At the DFT-HSE06 level, In on Si's site next to a vacancy of Si in diamond cubic Si (space group Fd-3m) (charge 0, spin 1/2, about C2h symmetry, nucleus: In with 6 Si at 2.85 to 2.87 Å, part of the defect, 2.85 Å from the atom with the most spin) (remark: sensitive to the k-mesh) shows an atomic spin population (Voronoi partitioning) of -0.012 electrons, a s contribution to the site's PAW-sphere spin magnetisation of -0.016 electrons, a net p-electron spin within the atom's projector augmented-wave sphere of -0.033 electrons and a N$_d$↑ − N$_d$↓ in the atom's PAW sphere of 0.046 electrons.
At the PBEsol on HSE06 geometries level, an interstitial N atom in 3C-SiC (3C polytype, charge +2, spin 1/2, about C2v symmetry, nucleus: Si with 3 C at 1.83 to 1.86 Å and 1 N at 1.85 Å, 1.85 Å from the atom with the most spin, mean of 2 alike) shows an atomic spin population (Voronoi partitioning) of 0.003 electrons.
At the DD-PBE0 on HSE06 geometries level, substitutional Zr on the Si site adjacent to a vacancy on the Si sublattice in alpha-quartz SiO$_2$ (charge -1, spin 1/2, about C1 symmetry, nucleus: Si with 4 O at 1.61 Å, 3.26 Å from the atom with the most spin) shows an atomic spin population (Voronoi partitioning) of 0.000 electrons.
According to PBEsol on HSE06 geometries, substitutional S on the O site in baddeleyite-type HfO$_2$ (charge -1, spin 1/2, on the O site with 3 Hf at a mean 2.08 Å, about C1 symmetry, nucleus: Hf with 6 O at 2.14 to 2.26 Å and 1 S at 2.39 Å, with the most spin) has an atomic spin population (Voronoi partitioning) of 0.249 electrons.